DFT results

compound & symmetry & system & method & remark & result \\
\hline
CH$_3$C(CH)CH$_3$/Ru(10-11) & - & - & optB88-vdW//rev-vdW-DF2 & the same calculation in rev-vdW-DF2 missed its lab check & formation energy (against CH4(g) and H2(g)) 2.07 eV \\
IGZO (InGaZnO$_4$) & P2/m, No. 10 & Ga$_{Zn}$–V$_{O}$ complex, with an ordered cation distribution, O site with local environment 3 In + 1 Zn, mean neighbour distance 2.12 Å, net spin moment 1 μB when the charge is +2 and 0 μB when it is +1, in a metastable geometry when it is +1 & DD-r2SCAN & one charge is never the lowest (negative U); the pair isn't bound at some charges; one vibration describes it poorly; such barriers missed their lab check, and real ones can be far lower & Marcus capture barrier (electron capture at charge +2) 0.00 eV; classical capture barrier from the configuration-coordinate curves (hole capture at charge +1) 0.45 eV; Marcus capture barrier (hole capture at charge +1) 0.38 eV \\
disilicon dinitride oxide (Si$_2$N$_2$O) & Cmc2$_1$, No. 36 & point defect Ge$_{Si}$, q = -1, S = 1/2, approximately C1 symmetry & HSE06 & this charge is never the stable one & net spin on all the Ge atoms 0.43 electrons; net spin on all the N atoms 0.30 electrons; net spin on all the O atoms 0.22 electrons; net spin on all the Si atoms 0.05 electrons \\
methylated amorphous SiO2 (a model of SiOCH), with 2.8 Si-CH3 and 1.4 OH per nm² & - & reaction OH* + AcOH → OAc* + H2O (AcOH = acetic acid), 1.45 nm² cell & ωB97M-V//r2SCAN+rVV10 & not checked against measurements; one patch of a glass that a learned potential made; the slab may have a lower form & reaction energy (from the separated reactants to the adsorbed products) -0.33 eV; reaction energy (from the separated reactants to the separated products) 0.04 eV; desorption energy of the gaseous product 0.37 eV \\